Crystal	Case	Functional	Remark	Result
SiO$_2$ on the polar planes of SiC (4H polytype, model 4)	added P atom (bonded to 3 C at 1.89 Å; 0.6 Å into the 4H-SiC from the interface at the Si face (0001) of 4H-SiC) at a C dangling bond (backed by three C, a C on a Si site of the top layer) with P in place of the C (charge 0; 0.6 Å into the 4H-SiC from the interface at the Si face (0001) of 4H-SiC) in a stack	HSE06 ΔSCF	atoms' shifts narrowly missed their lab check; one small model of the interface	P 2p3/2 CEBE (zero at E$_V$ of 4H-SiC, scale calibrated to one measured line) 128.58 eV
amorphous oxide with a metal composition of In:Ga:Zn = 2:1:3	O atom (bonded to 1 In, 1 Ga and 2 Zn; 3.34 Å from the defect) at an O vacancy (charge +2; the missing O was bonded to 1 Ga and 3 Zn; nearest metals Zn at 2.2 Å, Ga at 2.2 Å, Zn at 2.2 Å, Zn at 2.6 Å and Ga at 3.2 Å)	LAK on r²SCAN geometries	such values missed their lab check; a learned potential made the glass; includes a lasting rearrangement of the glass	¹⁷O C_Q -1.54 MHz
rutile GeO$_2$	Fe-for-Ge substitution (FeGe), total magnetization (μB): 2 for q = 0, 3 for q = -1, metastable minimum for q = -1	DD-r²SCAN	a lower electronic state was found	(0/1-) CTL above the VBM 2.12 eV; (0/1-) CTL below the CBM 2.88 eV
F$_2$ on a suspended single layer of WS$_2$	coverage 0.72 × 10¹⁴ cm⁻², molecular state	r²SCAN+rVV10	at best metastable, as a reacted form is lower in r2SCAN+rVV10	minimum non-bonding separation of adsorbate F from surface S 3.35 Å; maximum adsorption-induced F–F bond length change 0.004 Å
near-interface N_O in an a-Al$_2$O$_3$/a-In$_3$GaZn$_2$O$_8$ stack	interface 1, depth 6.9 Å into a-In$_3$GaZn$_2$O$_8$, CN(Ga) = 1, CN(In) = 1, CN(Zn) = 2	HSE06	one site in one model; a metastable level; the glass itself may hold the carrier; includes a wider rearrangement of the stack; not converged with the cell's size; its depth differs with its charge; this method missed its lab check	defect level (+5/+4) above E$_V$ of a-In$_3$GaZn$_2$O$_8$ 1.64 eV; E$_{CBM}$(a-In$_3$GaZn$_2$O$_8$) − ε(+5/+4) 0.63 eV; defect level (+5/+4) above E$_V$ of a-Al$_2$O$_3$ 1.51 eV; E$_{CBM}$(a-Al$_2$O$_3$) − ε(+5/+4) 3.92 eV; defect level (+4/+3) above E$_V$ of a-In$_3$GaZn$_2$O$_8$ 1.59 eV; E$_{CBM}$(a-In$_3$GaZn$_2$O$_8$) − ε(+4/+3) 0.67 eV
a-InZnO (In:Zn = 2:1)	In atom (neighbours O at 2.09, 2.12, 2.19, 2.21, 2.26 and 2.52 Å; nearest metal Zn at 3.13 Å; 6.17 Å from the defect) at an O vacancy holding one H (charge 0; as H on metal; the missing O was bonded to 2 In and 2 Zn; nearest metals Zn at 1.8 Å, Zn at 2.1 Å, In at 2.5 Å, In at 2.8 Å and In at 3.1 Å)	r2SCAN	not checked against measurements; a learned potential made the glass; it may ionize in a larger cell; this method's Ga and In couplings were 30 to 70% too small in two measured radicals; the isotropic part lacks core polarization; this form is never the stable one in HSE06	isotropic hyperfine constant A$_{iso}$ of ¹¹⁵In 81.0 MHz; principal ¹¹⁵In hyperfine coupling constant of least magnitude 79.6 MHz; ¹¹⁵In hyperfine coupling tensor principal component (intermediate in magnitude) 79.8 MHz; largest-magnitude eigenvalue of the In-115 hyperfine matrix 83.5 MHz
GaN(0001), with three Cl for every four top Ga atoms	etch step *GaCl2 + *N + HF(g) + H2O(g) → *GaCl2-F + *N-H + H2O(g), where F is shared with Ga (HF splitting its H-F bond over GaCl2 and N, with H2O as the proton's relay), 1.05 nm² cell	r²SCAN+rVV10	not checked against measurements; a higher saddle may lie on the way; other bonds change too; the polar slab has an unscreened field; the saddle covers only a later part of the step	energy barrier from the adsorbed state 2.37 eV; apparent activation barrier relative to the separated reactants 0.65 eV
amorphous In-Zn oxide (In:Zn = 1:5)	Zn atom (bonded to 5 O; 3.49 Å from the defect) at an O vacancy (charge +2; the missing O was bonded to 2 In and 2 Zn; nearest metals In at 2.2 Å, Zn at 2.2 Å, In at 2.4 Å, Zn at 2.5 Å and Zn at 3.2 Å)	r2SCAN	not checked against measurements; a learned potential made the glass; the structure isn't a minimum in HSE06; without the cell's charged background, about 0.2 eV higher per unit of positive charge; with the core hole its sign may differ	initial-state chemical shift of the Zn 1s binding energy from its mean in the defect-free film -0.26 eV; initial-state chemical shift of the Zn 1s XPS binding energy from the same atom's defect-free value 0.28 eV